Simulation summary

| Compound | Method | Nearest surface Rh distance from adsorbate C [Å] | d_max(C-H) within the adsorbate [Å] | Maximum C–C bond distance in the adsorbate [Å] |
|---|---|---|---|---|
| CH3CH2CH* on Rh(211) | rev-vdW-DF2 | 2.03 | 1.11 | 1.54 |